Calculated properties

compound; system; functional; remark; result
bare NiSi(010), in the setting Pnma, whose b is the shortest axis; "surface Ni atom (bonded to 4 Si, and to N of the adsorbate; 0.3 Å above the adsorbate-free surface's top heavy atom) beside intact adsorbed N2, coverage 0.89 per nm²"; RPBE ΔSCF on r2SCAN+rVV10 geometries; "its lab check passed, but had no case like this; the thin slab distorts; the surface is metastable, as it has a lower form; its calibration, in a metal, may not carry over"; EB(Ni 2p3/2) (EF = 0, calibrated to one experimental line) 853.19 eV
NiAl(110) (clean surface); "surface Ni atom (bonded to 6 Al and 4 Ni, and to Ti of the adsorbate; 0.1 Å below the adsorbate-free surface's top heavy atom) beside reacted TiI4 (split into I3Ti (on Ni) and I (on Al and Ni)), 1.08 nm⁻² coverage"; r2SCAN ΔSCF on r2SCAN+rVV10 geometries; "its lab check passed, but had no case like this; other products may be lower"; "EB(Ni 2p3/2) (EF = 0, calibrated to one experimental line) 853.34 eV; Ni 2p3/2 binding energy shift relative to the substrate peak 0.47 eV; Ni 2p3/2 XPS shift due to initial-state effects, measured from the substrate's own peak 0.63 eV; final-state contribution to the Ni 2p3/2 core-level shift relative to the substrate peak -0.16 eV"